Computed values

* Cd1 Te4 V2 (C2/m, #12): r2SCAN+rVV10 (remark: doubtful: it includes the strain energy of another functional's geometry) formation energy -0.50 eV per atom
* Cs1 Rh1 Se2 (R-3m, #166): revTPSS formation energy -0.67 eV per atom